DFT results

Compound; Symmetry; Theory; Result
ZnIrY2; Fm-3m; r2SCAN meta-GGA; "interband ε2 (0.5 eV) 44; interband ε2 (0.75 eV) 52; interband ε2 (1 eV) 33; interband ε2 (1.25 eV) 18; interband ε2 (1.5 eV) 8.1; interband ε2 (2 eV) 5.4"
Au3Cu2La2; Cmcm; r2SCAN meta-GGA; "interband ε2 (3 eV) 9.5; interband ε2 (5 eV) 6.8"
Pd3La4Sb8; P-4m2; r2SCAN+rVV10; "interband ε2 (3 eV) 11; interband ε2 (5 eV) 7.9"
Ir4RhMo; Cmmm; r2SCAN meta-GGA; "interband ε2 (3 eV) 27; interband ε2 (5 eV) 8.5"
GaAuMg4; R-3m; r2SCAN meta-GGA; "interband ε2 (3 eV) 13; interband ε2 (5 eV) 2.7"
Hf6PtIn2; P-62m; r2SCAN meta-GGA; "interband ε2 (3 eV) 13; interband ε2 (5 eV) 10"
FeCaSi; P4/nmm; r2SCAN meta-GGA; "interband ε2 (0.5 eV) 8.8; interband ε2 (0.75 eV) 16; interband ε2 (1 eV) 21; interband ε2 (1.25 eV) 25; interband ε2 (1.5 eV) 25; interband ε2 (2 eV) 19"
Zn2Hf3Y2; R3m; r2SCAN meta-GGA; "interband ε2 (0.5 eV) 63; interband ε2 (0.75 eV) 49; interband ε2 (1 eV) 37; interband ε2 (1.25 eV) 29; interband ε2 (1.5 eV) 24; interband ε2 (2 eV) 22"
Sn2Mn2Sc; I4/mmm; r2SCAN meta-GGA; "interband ε2 (3 eV) 12; interband ε2 (5 eV) 11"
AuCuSrSi2; I-4m2; r2SCAN meta-GGA; "interband ε2 (0.5 eV) 21; interband ε2 (0.75 eV) 23; interband ε2 (1 eV) 17; interband ε2 (1.25 eV) 12; interband ε2 (1.5 eV) 9.5; interband ε2 (2 eV) 9.3"
Pd8GeSb2; C2/m; r2SCAN meta-GGA; "interband ε2 (3 eV) 9.7; interband ε2 (5 eV) 6.9"
Ag2Pd5Ta; I4/mmm; r2SCAN meta-GGA; "interband ε2 (3 eV) 19; interband ε2 (5 eV) 6.3"
NiCuSe3; C2/m; r2SCAN meta-GGA; "interband ε2 (3 eV) 7.1; interband ε2 (5 eV) 2.7"
HfPdIn; P-62c; r2SCAN meta-GGA; "interband ε2 (3 eV) 14; interband ε2 (5 eV) 10"
Au6Ag6Ba; Immm; r2SCAN meta-GGA; "interband ε2 (3 eV) 5.0; interband ε2 (5 eV) 5.2"
Zn5Cu4Ba2; C2/m; r2SCAN meta-GGA; "interband ε2 (0.5 eV) 85; interband ε2 (0.75 eV) 64; interband ε2 (1 eV) 53; interband ε2 (1.25 eV) 34; interband ε2 (1.5 eV) 26; interband ε2 (2 eV) 13"
PbAg2K3Cl9; P-3m1; r2SCAN+rVV10; "interband ε2 (0.5 eV) 14; interband ε2 (0.75 eV) 8.3; interband ε2 (1 eV) 5.4; interband ε2 (1.25 eV) 3.1; interband ε2 (1.5 eV) 2.9; interband ε2 (2 eV) 1.2"
InMgTe2; R-3m; r2SCAN+rVV10; "interband ε2 (0.5 eV) 0.00; interband ε2 (0.75 eV) 0.00; interband ε2 (1 eV) 0.01; interband ε2 (1.25 eV) 0.73; interband ε2 (1.5 eV) 3.9; interband ε2 (2 eV) 16"
SnTi2Sc; Cmcm; r2SCAN meta-GGA; "interband ε2 (3 eV) 11; interband ε2 (5 eV) 7.7"
SnPt3Sr3; Cmcm; r2SCAN meta-GGA; "interband ε2 (3 eV) 8.1; interband ε2 (5 eV) 5.0"
Ca2AgGe3; Fmmm; r2SCAN meta-GGA; "interband ε2 (0.5 eV) 12; interband ε2 (0.75 eV) 16; interband ε2 (1 eV) 18; interband ε2 (1.25 eV) 13; interband ε2 (1.5 eV) 13; interband ε2 (2 eV) 16"
RhAl4Ge; I41/amd; r2SCAN meta-GGA; "interband ε2 (0.5 eV) 36; interband ε2 (0.75 eV) 11; interband ε2 (1 eV) 8.3; interband ε2 (1.25 eV) 9.1; interband ε2 (1.5 eV) 11; interband ε2 (2 eV) 20"
Bi3Pd; Im-3; r2SCAN+rVV10; "interband ε2 (3 eV) 14; interband ε2 (5 eV) 4.8"
Au6LaCa5; Cmmm; r2SCAN meta-GGA; "interband ε2 (3 eV) 8.2; interband ε2 (5 eV) 6.1"